{"formula": "SnSi7", "sg": "I-42m", "case": "on the lattice of GeSi7", "xc": "HSE06", "theoretical lowest direct bandgap [eV]": 1.086}
{"formula": "ZnSiN2", "sg": "I-42d", "case": "at 2.5 GPa", "xc": "CAM-B3LYP", "theoretical lowest direct bandgap [eV]": 8.015}